{"formula": "TiN(111) having a complete layer of O at the next N positions with H on one O in three, as against amorphous SiO2 with 4.1 OH/nm²", "case": "initial uptake of tricarbonyl(trimethylenemethane)ruthenium after the inhibitor acetic acid (100 Pa; a full layer wherever it stays), P_prec = 10 Pa", "xc": "transition-state theory on optB88-vdW//r2SCAN+rVV10 (no better than guessing on published processes)", "remark": "r2SCAN+rVV10 missed its lab check on sticking probabilities; first steps on ideal surfaces, not a film's selectivity; one patch of a glass that a learned potential made; the limits are for a further step that takes 1 s or no time; the reference surface relaxed to a lower form; the slab has a lower form; this approach missed its lab check on selectivity; uptake on SiO2 may be too high; uptake on oxidised TiN is rough", "lower limit of log10 of the uptake rate on oxidised TiN over that on SiO2 (150 °C)": 4.1, "upper limit of log10 of the uptake rate on oxidised TiN over that on SiO2 (150 °C)": 5.7}